When KCuF2 (I-42d) is calculated with HSE12+SOC, the mean electron mass is 0.57 electron masses.
When HfSnO4 (Cmmm, #65) is calculated with BEEF-vdW, the calculated smallest direct gap is 2.200 eV.